{"formula": "an O vacancy with added F near the interface of monoclinic HfO2(001) on amorphous SiO2", "case": "0.8 Å into the monoclinic HfO2 from interface 2", "xc": "TASK", "remark": "one site in one model; includes a wider rearrangement of the stack; the same calculation in HSE06 missed its lab check", "trap energy above the monoclinic HfO2 valence band, 0/-1 transition [eV]": 5.05}